Calculated properties

When cubic InAlC (space group F4̄3m) is calculated with r²SCAN+SOC, the DOS at E_F is 0.269 states/eV per atom.
We ran r2SCAN on triclinic CaZrC₄ (space group P1̄) and found that its DOS at E_F is 0.236 states/eV per atom.
When rhombohedral ErNbC₂ (space group R3̄m) is calculated with r2SCAN, the DOS at E_F is 1.479 states/eV per atom, the mean carrier speed at the Fermi energy is 1.011 10⁵ m/s, the spin polarization ratio near the Fermi energy is -90.27 % and the maximum local spin moment is 2.944 μ_B.
When trigonal Ru₃PtRh₂ (space group P3m1) (-2% biaxial strain in the (0001) plane) is calculated with PBEsol, the DOS at E_F is 1.147 states/eV per atom.
When hexagonal NbSiC₂ (space group P6₃mc) (at 8 GPa) is calculated with PBE, the DOS at E_F is 0.437 states/eV per atom.
We ran r2SCAN on PdPtGeSi (space group Pm) (at 5 GPa) and found that its DOS at E_F is 0.235 states/eV per atom.
We ran PBE on hexagonal Zn₂AsI (space group P6̄m2) (at 0.5 GPa) and found that its DOS at E_F is 0.200 states/eV per atom and its mean carrier speed at the Fermi energy is 5.455 10⁵ m/s.
When orthorhombic PdAuSn₈ (space group C222) (at 4 GPa) is calculated with r2SCAN (remark: doubtful), the DOS at E_F is 0.389 states/eV per atom.
When RuSi2 (space group Fm-3m) is calculated with revPBE, the DOS at E_F is 0.935 states/eV per atom.
When rhombohedral Ga₂S₃ (space group R3̄c) (on the lattice of In2S3) is calculated with r2SCAN, the DOS at E_F is 0.013 states/eV per atom.
When a sheet of Ti2ZrSe6 is calculated with PBE, the DOS at E_F is 0.302 states/eV per atom.
We ran r2SCAN on monoclinic CuTa₂P₃F₃ (space group Cm) and found that its DOS at E_F is 0.326 states/eV per atom.